Simulation summary

We ran r2SCAN+D3(BJ) on a 2D form of Ag2RuBr6 in R-3 (2 layers) and found that its highest spin magnetic moment among all atomic sites is 1.168 μ_B. We ran TPSSh on a Si atom occupying an O lattice site (6-fold site) in KNbO3 in Amm2 (1 in 18) (remark: doubtful: differences from other cells or methods may come from unequal k-meshes, smearings or other settings) and found that its highest spin magnetic moment among all atomic sites is 0.491 μ_B. We ran rVV10+U on Na2UF6 in P-3 and found that its highest spin magnetic moment among all atomic sites is 1.655 μ_B. We ran r2SCAN+rVV10 on a sheet of ZnMoF6 in C2/m (2 layers) and found that its highest spin magnetic moment among all atomic sites is 1.257 μ_B. When a (010) slab of SrNiF4 in Cmc21 (21.5 Å film) is calculated with PBEsol (remark: not the ground state), the highest spin magnetic moment among all atomic sites is 1.679 μ_B. When a (100) slab of YCo2P2 in P4/nmm (7.7 Å film) is calculated with PBEsol (remark: doubtful), the highest spin magnetic moment among all atomic sites is 0.000 μ_B. We ran r²SCAN on a sheet of VPtSe4 and found that its highest spin magnetic moment among all atomic sites is 1.284 μ_B. When a 2D form of VSn2S5Se in Cm (1 layer) is calculated with MGGAC, the highest spin magnetic moment among all atomic sites is 1.248 μ_B. When a P atom occupying an O lattice site (4-fold site) in RbCrS2O8 in P-3 (1 in 24) is calculated with r²SCAN, the highest spin magnetic moment among all atomic sites is 2.563 μ_B. We ran r²SCAN on a H atom occupying an O lattice site (site 2 of 5) in Li4MoO5 in P-1 (1 in 20) (remark: doubtful: differences from other cells or methods may come from unequal k-meshes, smearings or other settings) and found that its highest spin magnetic moment among all atomic sites is 0.536 μ_B. When SrMn2Sb2 in P-3m1 is calculated with r2SCAN+rVV10, the highest spin magnetic moment among all atomic sites is 4.361 μ_B. When a Hf atom occupying an Y lattice site in double perovskite Ba2YOsO6 (1 in 4) is calculated with r²SCAN (remark: not the ground state; doubtful: differences from other cells or methods may come from unequal k-meshes, smearings or other settings), the highest spin magnetic moment among all atomic sites is 1.355 μ_B. When VB2F8 in C2/m is calculated with r2SCAN+D3(BJ), the highest spin magnetic moment among all atomic sites is 2.453 μ_B. We ran r²SCAN on Mn3O4 in I41/a and found that its highest spin magnetic moment among all atomic sites is 4.373 μ_B. Experimentally, Mn3O4 (hausmannite, I41/amd) has an ordered moment of 3.64 μB (for Mn, 4.7 K, octahedral B site). When a S atom occupying a Br lattice site (site 2 of 2) in FeZrBr6 in C2/m (1 in 24) is calculated with LDA (remark: doubtful: the run may have ended in a false, metastable or unconverged electronic or spin state), the highest spin magnetic moment among all atomic sites is 3.350 μ_B. When ScVCr2O6 in R3 is calculated with vdW-DF2, the highest spin magnetic moment among all atomic sites is 2.670 μ_B.